Formula  Space group  System  Functional  Result
BeTi2Mg3B12  P6mm  -  r2SCAN meta-GGA  mass per unit volume 3.22 g/cm³; cohesive energy Ec 5.56 eV atom⁻¹; DOS(EF) 0.177 per eV per atom
Ni2Mn8N9  Cmmm  -  r2SCAN meta-GGA  bulk modulus K 202 GPa
BiGa4Sb3  R3m  -  Meep, on r2SCAN  ER of the wire-grid polarizer (WGP) at 365 nm 56.0 dB; transmittance of the wire-grid polariser at a wavelength of 365 nm 58 %
MgCaN  R-3m  -  r2SCAN meta-GGA  shear modulus of elasticity 34 GPa; modulus of elasticity in tension 88 GPa
Al6PtPd2  P4/mmm  -  r2SCAN meta-GGA  energy width of the hyperbolic regime 0.00 eV; chroma √(a*² + b*²) 31; CIELAB L* 86; CIE a* -2; CIELAB b* 31; lowest of the three principal plasma energies 6.64 eV
AuCuO2  P21/c  temperature: 600, bands: hse06, carriers: holes, doping: 19  r2SCAN's bands fitted to HSE06's (with spin-orbit coupling)  HSE06+SOC band gap of the bands used 1.19 eV
La2P3N7  P-421m  temperature: 300  Boltzmann equation in r2SCAN  lattice thermal conductivity (κxx + κyy + κzz)/3 at room temperature in r2SCAN 15.06 W/mK; 300 K lattice thermal conductivity (LTC) in the lowest-κ direction from r2SCAN Boltzmann transport calculations 14.45 W/mK; κL anisotropy (max/min) at room temperature from the r²SCAN phonon BTE 1.06; mean phonon Γ/ω (r2SCAN, 300 K) 0.7 %; coherence fraction κC/(κP + κC) at room temperature from r2SCAN BTE calculations 2.91 %
Ca3LaO4  R-3m  -  r2SCAN meta-GGA  volume 15 Å^3/atom